{"compound": "Br6 Cs1 Na2 Sb1", "space_group": "R3, #146", "method": "r2SCAN shifted to the HSE06 gap with spin–orbit coupling", "onset of direct absorption at 1 per μm [eV]": 3.62, "calculated onset above band gap [eV]": 0.01, "onset of direct absorption at 10 per μm [eV]": 3.62, "direct absorption at 589 nm [per μm]": 0.00, "efficiency of an ideal solar cell 0.5 μm thick by direct absorption [%]": 0.8}
{"compound": "Cl6 In2 Nb1", "space_group": "P21/c, #14", "method": "r2SCAN+rVV10", "largest spin moment within a sphere [μB]": 0.61, "best other order less best altermagnet [meV per magnetic atom]": -6.1}
{"compound": "YbGe2VO7", "space_group": "P1", "method": "r2SCAN+U", "energy of formation [eV per atom]": -2.4}
{"compound": "Mg4 Mo1 Rh5", "space_group": "P4/mmm, #123", "method": "r²SCAN", "wavelength (dip in reflectance) [nm]": 390, "reflectance (dip in reflectance) [%]": 48}
{"compound": "Cd1 Cs1 H4 Rb1", "space_group": "Cmcm, #63", "method": "r²SCAN", "nearest neighbours (Cd–H) [Å]": 1.82, "nearest neighbours (Cs–H) [Å]": 2.95, "nearest neighbours (Rb–H) [Å]": 3.01}
{"compound": "Y2MgNi", "space_group": "P4/mmm", "method": "r²SCAN", "absorption of a small sphere in water (400 to 700 nm) [μm²/μm³]": 23, "absorption of a small sphere in water (700 to 1350 nm) [μm²/μm³]": 7.8}
{"compound": "Ce1 Os2 Si2", "space_group": "I4/mmm, #139", "method": "r²SCAN", "interband ε2 (3 eV)": 12, "interband ε2 (5 eV)": 9.5}
{"compound": "Ag2 Au3 Ga2", "space_group": "C2/m, #12", "method": "r²SCAN", "interband ε2 (0.5 eV)": 91, "interband ε2 (0.75 eV)": 75, "interband ε2 (1 eV)": 51, "interband ε2 (1.25 eV)": 40, "interband ε2 (1.5 eV)": 33, "interband ε2 (2 eV)": 19}
{"compound": "C1 Te1 Ti3", "space_group": "Cmcm, #63", "method": "r²SCAN", "remark": "metallic, and in good metals electrons carry most of the heat", "bulk over shear modulus": 1.89, "longitudinal sound speed [km/s]": 6.13, "transverse sound speed [km/s]": 3.41, "mean sound speed [km/s]": 3.80, "Debye temperature [K]": 456, "minimum lattice thermal conductivity [W/(m K)]": 1.2}
{"compound": "Ra2 S3 Sr1", "space_group": "P-3m1, #164", "method": "r²SCAN", "r2SCAN gap without the coupling [eV]": 2.71}
{"compound": "silver lanthanum tungstate (LaAgW2O8)", "space_group": "C2/m, #12", "method": "r²SCAN", "mean Bader basin volume (Ag) [Å³]": 20.3, "mean Bader basin volume (La) [Å³]": 17.7, "mean Bader basin volume (W) [Å³]": 9.1, "mean Bader basin volume (O) [Å³]": 13.7}
{"compound": "Fe3 La2 Sn5", "space_group": "C2/m, #12", "system": "Sn-119 Moessbauer spectrometry", "method": "r²SCAN", "mean isomer shift against CaSnO3 or SnO2 [mm/s]": 1.92}
{"compound": "K1 O8 S2 Sm1", "space_group": "P-1, #2", "method": "r2SCAN shifted to the HSE06 gap", "remark": "4f levels left out", "onset of direct absorption at 1 per μm [eV]": 7.68, "calculated onset above band gap [eV]": 0.18, "onset of direct absorption at 10 per μm [eV]": 7.81, "direct absorption at 589 nm [per μm]": 0.00, "efficiency of an ideal solar cell 0.5 μm thick by direct absorption [%]": 0.0}
{"compound": "Ca1 Pd2 Zn2", "space_group": "I4/mmm, #139", "method": "r²SCAN", "absorption of a small sphere in water (400 to 700 nm) [μm²/μm³]": 27, "absorption of a small sphere in water (700 to 1350 nm) [μm²/μm³]": 3.8}
{"compound": "Cr3 Cu2 Mn1 S8", "space_group": "Pmna, #53", "method": "r²SCAN", "site moments (Cu) [μB]": -0.17, "site moments (Mn) [μB]": 3.20}
{"compound": "Ag1 Au4 Mg1", "space_group": "C2/m, #12", "method": "r²SCAN", "volume [Å³ per atom]": 17}